First-principles data

At the r2SCAN on HSE06 geometries level, the Zr–Si complex (Zr_{Hf}–Si_{Hf}) in o-HfO₂ (Pca2₁, orthorhombic) (charge +1, spin 1/2, about C1 symmetry, nucleus: O with 1 Si at 1.87 Å and 2 Hf at 2.10 to 2.23 Å, 2.22 Å from the atom with the most spin) (remark: the electron may be partly the host's own) shows an e²qQ/h for ¹⁷O of -3.36 MHz and an atomic spin population (Voronoi partitioning) of 0.276 electrons.